DFT results

At the transition-state theory on r²SCAN+rVV10 level, dicobalt hexacarbonyl tert-butylacetylene adsorbed on a full inhibitor layer of butanethiol (bound by BuSH → C4H9S* + ½ H2; 5.7 per nm²), less one molecule per cell, on bare Ru(0001) surface (supercell area 1.57 nm², p_gas = 10 Pa) (remark: not checked against measurements; with estimated vibrations) shows a log10(equilibrium coverage) of the molecularly adsorbed species at 250 °C, as a fraction of sites and with reactions neglected of -8.4.
According to transition-state theory on ωB97M-V//r²SCAN+rVV10, the reaction Cl* + RuO4 → RuO4Cl* (bound by one of its O in the place of that Cl) on HfO2(-111) (monoclinic, chlorinated, terminal Cl 2.3/nm², bridging Cl 6.9/nm²) (supercell area 1.31 nm², p_gas = 10 Pa) (remark: r2SCAN+rVV10 missed its lab check on sticking probabilities; includes the strain of a crowded layer) has a k_B T² d ln k/dT for the reaction from the adsorbed state at 250 °C of 1.41 eV, a log10 of the rate constant from the adsorbed state in s⁻¹ at 250 °C of -2.6 and a base-10 logarithm of the per-site forward rate in s⁻¹ at 250 °C, assuming no reverse reaction of -10.8.
According to r²SCAN+rVV10, the reaction [C6H9]* + RuO4 → [C6H9]O2RuO2* at a full inhibitor layer of 1-hexyne (bound by BuCCH → C6H9* + ½ H2; 5.6 per nm²) on bare TiN(100) (1.78 nm² cell) (remark: its electronic state is in doubt; other bonds change too) has a shorter of the two reacting C-O distances at the TS of 1.44 Å and a transition-state C-O distance of the reacting pairs, longer of the two of 1.75 Å.
At the optB88-vdW//r²SCAN+rVV10 level, the reaction Co(CO)2* + H2 → CoH(CO)2* + H* (with that H on an atom that held the fragment) on methylated amorphous SiO2 (a model of SiOCH), with 2.8 Si-CH3 and 1.4 OH per nm², carrying the product of O-H* + CoCp(CO)2 → O-Co(CO)2* + CpH (1.45 nm² periodic slab model) (remark: not checked against measurements; a structure isn't fully relaxed; one patch of a glass that a learned potential made; the slab may have a lower form) shows a ΔE‡ relative to the separated reactants of 0.39 eV and a reaction energy from the separated reactants to the adsorbed products of -0.15 eV.
At the r²SCAN+rVV10 level, Mo(CO)6 adsorbed on a full inhibitor layer of diethyl sulfide (bound by Et2S → C2H5S* + C2H5*; 2.6 per nm²), less one molecule per cell, on bare Mo(110) surface (1.54 nm² periodic slab model) (remark: the adsorbed molecule has taken so much charge that it has all but reacted; the inhibitors move aside, over an unknown barrier; the reference layer relaxed to a lower form) shows a shortest distance from the molecule's C to the surface's Mo of 2.01 Å, a height of the precursor Mo atom above the topmost heavy atom of the undisturbed layer of -1.3 Å and a sum of the Bader net atomic charges over the adsorbed molecule of -3.67 e.
At the transition-state theory on r²SCAN+rVV10 level, tricarbonyl(trimethylenemethane)ruthenium adsorbed on a full inhibitor layer of ethanol (bound by EtOH + OH* → C2H5O* + H2O; 3.4 per nm²) on amorphous MoO3 with 4.1 OH/nm² (model of the native oxide on Mo) (supercell area 1.46 nm², p_gas = 10 Pa) (remark: not checked against measurements; one patch of a glass that a learned potential made; with estimated vibrations) shows a log10(equilibrium coverage) of the molecularly adsorbed species at 250 °C, as a fraction of sites and with reactions neglected of -7.6.
At the r²SCAN+rVV10 level, the reaction Ru(dmpd)2 → C14H21Ru* + H* (by C-H scission; Ru(dmpd)2 = bis(2,4-dimethylpentadienyl)ruthenium) on bare Cu(111) surface (1.48 nm² periodic slab model) (remark: this method missed its lab check on barriers) shows an activation energy E_a referenced to the adsorbed state of 1.17 eV and a ΔE‡ relative to the separated reactants of 0.01 eV.
At the r²SCAN+rVV10 level, the reaction [C6H5O]* + MoCl5 → Cl* + [C6H5O]MoCl4 at a full inhibitor layer of phenol (bound by phenol → C6H5O* + H*; 1.7 per nm²), less one molecule per cell, on a-Si3N4 surface bearing 4.3 NH2 groups and 4.3 NH groups per nm² (1.16 nm² periodic slab model) (remark: not checked against measurements; its edge-sharing tetrahedra may be unusually reactive; one patch of a glass that a learned potential made; the slab has a lower form) shows a reaction energy from the separated reactants to the adsorbed products of -0.94 eV and a reaction energy from the separated reactants to the separated products of -0.04 eV.
At the optB88-vdW//r²SCAN+rVV10 level, the reaction Ru(tmm)(CO)3 → C7H5O3Ru* + H* (by C-H scission, and then H2O leaves to the gas; Ru(tmm)(CO)3 = tricarbonyl(trimethylenemethane)ruthenium) at a full inhibitor layer of butanethiol (bound by BuSH + OH* → C4H9S* + H2O; 5.7 per nm²), less one molecule per cell, on native cobalt oxide, modelled as wurtzite CoO(0001) with 5.7 bridging OH/nm² (1.40 nm² periodic slab model) (remark: not checked against measurements; from a constrained structure, not a true saddle; the highest top is that of the by-product's leaving; the true top may be higher; this method nearly closes the oxide's gap) shows a ΔE‡ relative to the separated reactants of 2.69 eV, an activation energy E_a referenced to the adsorbed state of 3.35 eV and an energy of an earlier top, at which the bonds change (relative to the separated reactants) of 1.93 eV.
According to rev-vdW-DF2//r²SCAN+rVV10, the reaction Si-H* + Ru(tmm)(CO)3 → Si-Ru(CO)3(tmm·H)* (Ru(tmm)(CO)3 = tricarbonyl(trimethylenemethane)ruthenium) on Si(100) (2×1) reconstructed surface with every dimer atom capped by one H (1.18 nm² periodic slab model) (remark: not checked against measurements) has an E(adsorbed products) − E(separated reactants), with the surface annealed of -1.38 eV.
According to transition-state theory on optB88-vdW//r²SCAN+rVV10, bis(acetylacetonato)dioxomolybdenum adsorbed on clean c-TaN(100), distorted (supercell area 1.54 nm², p_gas = 10 Pa) (remark: not checked against measurements; a structure isn't fully relaxed; crowded by its periodic images; its electronic state is in doubt; the adsorbed molecule has a nearly broken bond; the ideal slab's distortion is peculiar to this cell) has a log10(equilibrium coverage) of the molecularly adsorbed species at 250 °C, as a fraction of sites and with reactions neglected of 0.0.